Calculated properties

Crystal; Space group; Case; Theory; Substitution energy [eV]
GaRh₂Hf; I4/mmm, #139; Ni_Rh defect, 1 out of 16; r2SCAN; 1.17
ilmenite-type zinc metastannate; R3̄, #148; C_Zn defect, 1 out of 8; r2SCAN; 5.57